Calculated properties

a parallel bilayer of HfSe2 on GaSe in AbbA CaB stacking (sites lettered from the bottom, anions in capitals, strained to a common lattice) was studied in rev-vdW-DF2 (remark: not checked against measurements), where its electrostatic potential difference (vacuum above minus vacuum below) equals 40.5 mV, its rigid-layer shear mode frequency equals 10.6 1/cm and its interlayer breathing mode of rigid layers equals 25.0 1/cm.

Within optB86b-vdW, an antiparallel bilayer of PtSe2 on HfS2 midway between AbC AcB and AbC BaC stacking (sites lettered from the bottom, anions in capitals, strained to a common lattice) (remark: not checked against measurements) is found to have an electrostatic potential difference (vacuum above minus vacuum below) of -19.4 mV.